Computed values

crystal & space group & functional & result \\
\hline
Eu2SeBr2 & P-3m1 & r2SCAN+rVV10 & magnetisation 1.02 T \\
tetragonal AlVZr2N & P4/mmm & r²SCAN & reflectance (450 nm) 56 %; reflectance (550 nm) 49 %; reflectance (633 nm) 52 %; reflectance (650 nm) 53 % \\
orthorhombic C2H4O2 & Pna21 & r2SCAN+rVV10 & hole mass (along c) 4.6 m_e; hole mass (along b) 9.6 m_e; hole mass (along a) 45 m_e \\
trigonal LaAlP2O8 & P-3 & r²SCAN & quadrupole coupling size (Al) 1.14 MHz; highest NQR line (Al) 0.343 MHz; field gradient Vzz (P) -0.77 ×10²¹ V/m²; field gradient's asymmetry (P) 0.00 \\